[r²SCAN+rVV10] MnRu₅Ga₄ (space group P4/mmm, no. 123): magnetic moment = 0.20 μB per atom
[vdW-DF2] FeCoSi (space group Pnma, no. 62), (010)-oriented surface, 7.4 Å slab: magnetic moment = 0.93 μB per atom
[TASK] Rb₂LiCrI₆ (space group P3̄m1, no. 164), (101̄0)-oriented surface, 13.6 Å slab: magnetic moment = 0.30 μB per atom
[BEEF-vdW] BaV₂MoO₈ (space group C2/m, no. 12): magnetic moment = 0.17 μB per atom
[HSE] CsGdTe4 (space group P4/nbm), (100) surface, 13.5 Å film: magnetic moment = 1.17 μB per atom
[HISS] NaFeGe2O6 (space group C2/c), (110) surface, 13.1 Å film (remark: not the ground state): magnetic moment = 0.50 μB per atom
[r²SCAN] copper aluminate spinel: magnetic moment = 0.14 μB per atom
[r²SCAN] Cs₄RhO₄ (space group I4/m, no. 87), (100)-oriented surface, 17.2 Å slab (remark: not the ground state): magnetic moment = 0.33 μB per atom
[BEEF-vdW] CdCoOS, (100)-cut slab, thickness t ≈ 11 Å (ordered-cell indices): magnetic moment = 0.52 μB per atom
[HSE] Sc2FeC2 (space group C2/m), (010) surface, 9.2 Å film: magnetic moment = 0.59 μB per atom
[r²SCAN+rVV10] CoPt4Cu5 (space group P-1), (001) surface, 11.3 Å film: magnetic moment = 0.29 μB per atom
[GGA-PBEsol] chromium diboride (space group R3̄m, no. 166), (112̄0)-oriented surface, 8.7 Å slab: magnetic moment = 0.14 μB per atom
[r²SCAN] Fe₁₃Co₃ (space group P4/mmm, no. 123): magnetic moment = 2.50 μB per atom
[GGA-PBEsol] Co₄CuAl₅ (space group P4/mmm, no. 123), (101)-oriented surface, 11.1 Å slab: magnetic moment = 0.18 μB per atom
[GGA-PBEsol] RbCo₂Se₂ (space group I4/mmm, no. 139), (101)-oriented surface, 11.0 Å slab: magnetic moment = 0.17 μB per atom
[LDA] Cu₄Pd₂Co₈NiPt (space group I4/mmm, no. 139): magnetic moment = 0.91 μB per atom
[GGA-PBEsol] Ti₄Ir₂Co (space group R3̄m, no. 166), (101̄1)-oriented surface, 10.9 Å slab: magnetic moment = 0.00 μB per atom
[GGA-PBEsol] Gd₂OS₂ (space group P2₁/c, no. 14), (110)-oriented surface, 10.6 Å slab: magnetic moment = 2.80 μB per atom
[GGA-PBEsol] La₂Rh, (112̄0)-cut slab, ≈8 Å thick, La → Ce substitution at the outermost La sites: magnetic moment = 0.39 μB per atom
[r²SCAN] Rb₃Mn₂Br₇ (space group I4/mmm, no. 139), (100)-oriented surface, 7.9 Å slab (remark: not the ground state): magnetic moment = 0.83 μB per atom
[HSE] RbCaVCl₆ (space group P312, no. 149): magnetic moment = 0.22 μB per atom
[GGA-PBEsol] La2CoMnO6 (space group P21/c), (010) surface, 5.4 Å film: magnetic moment = 0.61 μB per atom
[GGA-PBEsol] TaCo2Ni (space group I-4m2), (100) surface, 7.2 Å film: magnetic moment = 0.38 μB per atom
[r²SCAN+rVV10] La₃IrO₇ (space group Cmcm, no. 63): magnetic moment = 0.18 μB per atom